Calculated properties

Within PET-OMat-S (machine-learned potential), trigonal Mo1 O9 Te2 [#164] is found to have a C44 of 190.8 GPa.
Within PET-OMat-S (machine-learned potential), orthorhombic Ge6 Pb1 Si1 [#38] (+1.6% uniaxial strain along [010], other dimensions held) is found to have an energy relative to the unstrained structure of 2.052 meV per atom and a uniaxial tensile stress (negative in compression) of 1.548 GPa.
monoclinic ordered Sn1.5Ge1.5N4 [#6] (-1.5% biaxial strain in the (001) plane) was studied in PBEsol, where its average volume per atom equals 13.8 Å3/atom.
cubic Ba1 Hf1 O6 Sn1 Sr1 [#216] was studied in PBE (remark: doubtful), where its m_h* (harmonic average over directions) equals 1.201 m0.
tetragonal Al8 Mn4 Zr1 [#139] (at 2 GPa) was studied in r2SCAN, where its unit-cell parameter a equals 8.603 angstrom, its lattice parameter c equals 4.820 angstrom, its ρ equals 4.904 g/cm^3, its average distance from each atom to its closest neighbor equals 2.528 angstrom, its shortest Zr–neighbor distance in the first coordination shell equals 2.937 angstrom and its longest Zr bond length in the first coordination shell equals 3.272 angstrom.
A sheet of ordered As2S1.5Te1.5 was studied in PBEsol, where its ionization potential (IP) equals 4.83 eV.
Within PBE, trigonal Al1 N3 Sc2 [#164] is found to have a modulus of rigidity (Hill average) of 144.8 GPa, an isotropic Young's modulus in the Voigt–Reuss–Hill (VRH) scheme of 353.7 GPa, a C11 of 427.1 GPa, a C12 of 120.6 GPa and a C13 of 87.07 GPa.
TaNbO5 [P2/m] (+0.75% shear strain between [001] and [010]) was studied in PET-OMat-S (machine-learned potential), where its energy relative to the unstrained structure equals -0.248 meV per atom and its shear stress τ equals 0.160 GPa.
Li7Mn4CoO12 [C2] was studied in PET-OMat-S (machine-learned potential) (remark: not the ground state), where its average volume per atom equals 8.8 Å3/atom.
trigonal Cd1 Pb1 Te2 [#156] was studied in PBE+D3, where its formation enthalpy equals -0.38 eV per atom.
Within r2SCAN+rVV10, Sr2HfSnO6 [P4/mmm] (remark: doubtful: it includes the strain energy of another functional's geometry) is found to have a formation enthalpy of -3.18 eV per atom.
YScInN3 [P3m1] was studied in HSE03, where its calculated electronic band gap equals 2.02 eV.